* Cu2GeTe2S in #44: r2SCAN size of the Ge NMR quadrupolar coupling CQ 32.2 MHz, highest Ge NQR frequency 4.92 MHz, EFG tensor eigenvalue Vzz for Te 43.4 ×10²¹ V/m², Te quadrupolar asymmetry parameter ηQ 0.02, EFG tensor eigenvalue Vzz for S 13.1 ×10²¹ V/m², S quadrupolar asymmetry parameter ηQ 0.48
* V6BP2 in #189: r2SCAN 3d-projected electron count per V site in the occupied bands 4.0, occupied V 3d band centre relative to EF -2.06 eV, 2p-projected electron count per B site in the occupied bands 2.8, occupied B 2p band centre relative to EF -3.33 eV, 3p-projected electron count per P site in the occupied bands 3.7, occupied P 3p band centre relative to EF -4.97 eV
* Hf3Ni2Ru in P4/mmm: r2SCAN interband contribution to ε2 at 3 eV 13, interband contribution to ε2 at 5 eV 14
* CaRuSb (calcium ruthenium antimonide) in #129: r2SCAN width of the hyperbolic region 0.00 eV, ⟨ε2^inter⟩ (800–2500 nm) 14
* CuSe2Cl in P21/c: HSE06 theoretical bandgap 1.54 eV; vs measured: optical gap = 1.6 eV (single crystal, 298 K, spectral reflectance)
* RbTlSiS3 in C2/m: r2SCAN+rVV10 electron mass 2° off the [10−1] direction 0.78 m_e, me*[010] 0.94 m_e, electron effective mass me* at 21° from the (001) normal 2.4 m_e
* schmitterite (uranyl tellurite) in #57: r2SCAN+rVV10 elastic stiffness C44 74.4 GPa, elastic stiffness C55 12.5 GPa, elastic stiffness C66 33.4 GPa
* Th2Fe17H3 (thorium iron hydride) in #166: r2SCAN density of states at the Fermi energy including spin-orbit interaction 0.49 per eV per atom